DFT results

the reaction H2O* + I* → HI* + OH* on Ir(111) by rev-vdW-DF2 => O-H distance in the transition state (breaking bond) 2.17 Å, H-I distance in the transition state (forming bond) 1.67 Å, magnitude of the transition state's imaginary frequency (rigid slab) 161 cm-1, net Bader charge on the adsorbate in the transition state -0.16 e, zero-point correction to the forward barrier -0.14 eV
cleavage of hydrogen from surface-bound CHOH, with HCO and H both staying adsorbed, on C54-TiSi2(111) terminated by silicon by rev-vdW-DF2 => O-H distance in the transition state (breaking bond) 1.39 Å, magnitude of the transition state's imaginary frequency (rigid slab) 853 cm-1, net Bader charge on the adsorbate in the transition state -1.39 e, zero-point correction to the forward barrier -0.19 eV
CH2OH* → HCHO* + H* on the Si-terminated tetragonal MoSi2(112) surface by rev-vdW-DF2 => O-H distance in the transition state (breaking bond) 1.29 Å, magnitude of the transition state's imaginary frequency (rigid slab) 1238 cm-1, net Bader charge on the adsorbate in the transition state -1.07 e, zero-point correction to the forward barrier -0.16 eV
bond-breaking step that turns adsorbed CH2OH into adsorbed HCHO plus hydrogen adatom on N/Ti-terminated TiN(100) by rev-vdW-DF2 => O-H distance in the transition state (breaking bond) 1.29 Å, magnitude of the transition state's imaginary frequency (rigid slab) 976 cm-1, net Bader charge on the adsorbate in the transition state -0.55 e, zero-point correction to the forward barrier -0.12 eV